* the gas-phase protolysis TaH2Cp2I + HI → TaHCp2I2 + H2: ωB97X-D3(BJ) r(Ta–H) of the reacting bond in the first reactant 1.74 Å, Ta-H Mayer BO (reacting bond, reactant 1) 0.86, atomic charge of Ta in the first reactant from Hirshfeld population analysis 0.31 e, length of the reacting H–I bond in the second reactant 1.61 Å, Mayer bond order of the second reactant's reacting hydrogen–iodine bond 0.99